First-principles data

| crystal | space group | theory | net magnetic moment μ [μB/atom] |
|---|---|---|---|
| hexagonal Nb3B4As | P-6m2, #187 | r²SCAN | 0.0 |
| KBaHgBi | Pbcm | r²SCAN | 0.0 |
| orthorhombic lanthanum manganese iron silicide La2MnFe3Si4 | C222, #21 | r²SCAN | 0.6 |
| Ag3AsS4 | I-42m | r2SCAN+rVV10 | 0.0 |